PET-OMAD-S (machine-learned potential) run on PtSbSe [P3m1] finished: E_form = -0.38 eV/atom
DFT-HSE06 run on pyrite-type CoPS finished: E_form = -0.60 eV/atom
r2SCAN+rVV10 run on Sn3VS2Se6 [P3m1] (remark: doubtful: it includes the strain energy of another functional's geometry) finished: E_form = -0.53 eV/atom
SevenNet-0 (machine-learned potential) run on Y2FeAl4Ge2 [I4/mmm, No. 139] finished: E_form = -0.64 eV/atom
SevenNet-l3i5 (machine-learned potential) run on WTi3S4Se4 [R3m, No. 160] finished: E_form = -1.00 eV/atom
HSE06+D3(BJ) run on C22H25Br2NO2S2Pb [P-1, No. 2] (remark: doubtful: the cell isn't fully relaxed) finished: E_form = -0.07 eV/atom
DFT-r2SCAN run on AlB6N7 [R3, No. 146] finished: E_form = -1.31 eV/atom
DFT-PBEsol run on Ti4SnC2Se [P-6m2, No. 187] finished: E_form = -1.01 eV/atom
mBEEF run on SnHg5S6 [P2/m, No. 10] (remark: doubtful: it includes the strain energy of another functional's geometry) finished: E_form = -0.02 eV/atom
r2SCAN+rVV10 run on TiMo2SSe5 [P3m1] finished: E_form = -0.79 eV/atom
r2SCAN+D3(BJ) run on Ba3S [Cmme] finished: E_form = -1.05 eV/atom
OFR2 run on Hf2CrNi [P4/mmm, No. 123] finished: E_form = -0.18 eV/atom
DFT-r2SCAN run on Mn2Ni5Si [Pbam] finished: E_form = -0.36 eV/atom
DFT (LDA) run on Cd2MgSSe2 [P-3m1, No. 164] finished: E_form = -0.77 eV/atom
DFT-r2SCAN run on Ba2Sb2O7 [C2/m] (remark: doubtful) finished: E_form = -2.12 eV/atom
RPA@r2SCAN run on TiSe2 [R-3m] finished: E_form = -1.19 eV/atom
DFT-PBEsol run on Y2ScAlN4 [Pmmm, No. 47] finished: E_form = -1.54 eV/atom
DFT-PBEsol run on Zn2GeO4 [I-42d, No. 122] finished: E_form = -1.60 eV/atom
AM05 run on SrGaP2O8 [C2/m, No. 12] (remark: doubtful: it includes the strain energy of another functional's geometry) finished: E_form = -2.21 eV/atom
revTPSS run on YVS4 [I41/a] (remark: doubtful: it includes the strain energy of another functional's geometry) finished: E_form = -1.15 eV/atom
DFT-PBEsol run on In4AlP3As2 [I-4m2, No. 119] finished: E_form = -0.24 eV/atom
DFT-PBEsol run on Sc4ZnC2Pb [P-6m2, No. 187] finished: E_form = -0.52 eV/atom
RPA@r2SCAN run on B4P2AsSb [P3m1, No. 156] finished: E_form = -0.11 eV/atom
DFT-PBEsol run on Tl2SnSe3 [P-1, No. 2] finished: E_form = -0.34 eV/atom
DFT-r2SCAN run on AgCuHgGeSe4 [Ama2, No. 40] finished: E_form = -0.19 eV/atom
rev-vdW-DF2 run on CuGaSe2 [Ibam] finished: E_form = -0.32 eV/atom [experimental value: CuGaSe2 (I-42d): formation enthalpy = -316.6 kJ/mol]
DFT-PBEsol run on In2Al3P2Sb3 [R3m, No. 160] finished: E_form = -0.14 eV/atom
DFT-PBEsol run on MnFe2Co4Ni2 [P3m1, No. 156] (remark: doubtful) finished: E_form = 0.04 eV/atom
DFT-PBEsol run on SrCa3SiGe [P1, No. 1] finished: E_form = -0.56 eV/atom
DFT-PBEsol run on Y2GdScS6 [C2/m, No. 12] finished: E_form = -2.09 eV/atom
DFT-r2SCAN run on La2GaAl2Ge [P-6m2, No. 187] finished: E_form = -0.76 eV/atom
DFT-r2SCAN run on Sr3Sc2O5Te [P4/mmm] finished: E_form = -3.25 eV/atom